Calculated properties

Within r2SCAN, an As dangling bond (backed by one As, one Ga and one In) near the interface of Al2O3 on As-terminated In0.5Ga0.5As(001) (1.4 Å into the In0.5Ga0.5As from interface 2, the lower As-terminated (001) face of In0.5Ga0.5As against Al2O3, total charge +1, reaction: As-H + H in a bond of the channel → bare As + H2) (remark: one path at one site in one model; the bonds that change differ from those named; more than one step, with one saddle converged; the reactants have a lower arrangement; not checked against measurements) is found to have a forward barrier of 1.56 eV. The reaction GaCl2* + F* + HCl(g) → GaCl3* + HF(g) at the added Ga atom (originally bonded to 6 F) on (01-12) surface of GaF3 with one extra GaF3 unit (in-plane supercell area: 2.01 nm2) was studied in ωB97M-V//r2SCAN+rVV10 (remark: not checked against measurements), where its reaction energy of the ligand's uptake equals -0.04 eV. Within r2SCAN+rVV10, α-Al2O3(0001) (initially bare) at a coverage of 0.7 HBr/nm² (in-plane supercell area: 1.37 nm2) (remark: from a provisional projection) is found to have a mean ICOHP of the intact back bonds to O before the modification (surface Al bonded to 1 Br of the added atoms) of -6.94 eV and a mean ICOHP of the intact back bonds to O after the modification (surface Al bonded to 1 Br of the added atoms) of -5.65 eV. the gas-phase reaction WO2F2 → WO2F + F was studied in r2SCAN-D4//PBE0-D3(BJ), where its bond dissociation enthalpy at 298 K equals 593.1 kJ/mol. Within r2SCAN+rVV10, an adatom of S on free-standing monolayer GaS (remark: the same atoms are lower as another defect; such values missed their lab check) is found to have a transition level above valence band (-1/-2) of 3.40 eV, a transition level below conduction band (-1/-2) of -0.59 eV and a transition level relative to the vacuum level (-1/-2) of -3.10 eV. Within r2SCAN-D4//ωB97X-D3(BJ), gaseous P2H4 (name: diphosphane) (remark: not checked against measurements) is found to have an adiabatic ionization energy of 8.57 eV. wurtzite Al0.67Sc0.33N with Ga on 16.7% of the cation sites ((0001) film at +3% biaxial strain, one quasi-random Al24Sc16Ga8N48 cell) was studied in r2SCAN+rVV10 (remark: not checked against measurements), where its lattice constant a equals 3.368 Å and its lattice constant c equals 4.846 Å. pseudomorphic Fe on W(110) was studied in RPBE (remark: the same calculation in r2SCAN+rVV10 missed its lab check on wetting), where its energy per atom to add monolayer 1 from the unstrained bulk metal (negative if it wets) equals -0.19 eV, its energy per atom to add monolayer 2 from the unstrained bulk metal equals 0.02 eV, its energy per atom to add monolayer 3 from the unstrained bulk metal equals 0.18 eV, its change in surface energy from the first monolayer, against the bulk metal equals -0.41 J/m², its binding energy per atom of the first monolayer against free atoms (positive if bound) equals 4.46 eV and its energy per atom to bury the first monolayer under the substrate's top layer equals 0.62 eV. the gas-phase reaction Ga(NMe2)(OiPr)2 → Ga(NMe2)(OiPr) + OiPr was studied in a collision-limit estimate on CCSD(T)//PBE0-D3(BJ) (remark: not checked against measurements), where its log10 of an upper bound on the high-pressure rate constant in s⁻¹ (200 °C) equals -23.0, its log10 of an upper bound on the high-pressure rate constant in s⁻¹ (300 °C) equals -15.5 and its log10 of an upper bound on the high-pressure rate constant in s⁻¹ (400 °C) equals -10.2. An O atom (bonded to 3 In; 3.78 Å from the defect) at interstitial H (charge -1; as H on metal; nearest metals In at 1.8 Å, In at 1.8 Å, Ga at 2.7 Å, Ga at 3.1 Å and In at 3.2 Å) in InGaZnO4 in the amorphous state was studied in LAK on r2SCAN geometries (remark: such values missed their lab check; a learned potential made the glass; usually not the lowest form at this charge), where its quadrupole coupling C_Q of ¹⁷O equals 4.70 MHz. Within r2SCAN ΔSCF on r2SCAN+rVV10 geometries, a C atom (in C8H21HfN2O2; bonded to 2 H, O and C; one of 2 alike) of the adsorbed product of the step O-Hf(NEtMe)3* + glycol → O-Hf(NEtMe)2(OCH2CH2OH)* + HNEtMe (earlier: Hf(NEtMe)4 binds at O-H and loses NEtMe as HNEtMe) on (101) surface of α-cristobalite SiO2 with a single-silanol density of 4.9 nm⁻² (surface concentration Γ = 0.61 nm⁻²) (remark: not checked against measurements; the product may have lower forms) is found to have a core-level C 1s binding-energy shift (relative to C bonded to 2 H, O and C in gaseous glycol) of 0.07 eV, an initial-state part of the C 1s shift (relative to C bonded to 2 H, O and C in gaseous glycol) of 1.08 eV and a final-state (screening) part of the C 1s shift (relative to C bonded to 2 H, O and C in gaseous glycol) of -1.01 eV. Within ωB97X-D3(BJ), the transition state of the gas-phase ligand exchange Ir(acac)(cod) + Si2H6 → IrH(cod) + CH3C(O)CHC(CH3)OSiH2SiH3 (singlet path, step 1 of 2; acac: acetylacetonate, cod: 1,5-cyclooctadiene) is found to have a magnitude of the imaginary frequency of 44 cm-1, a Ir-Si distance (additional bond between the two reactants) of 3.07 Å, a Ir-Si Mayer bond order (additional bond between the two reactants) of 0.14 and a total Hirshfeld charge on the first reactant's atoms of 0.04 e.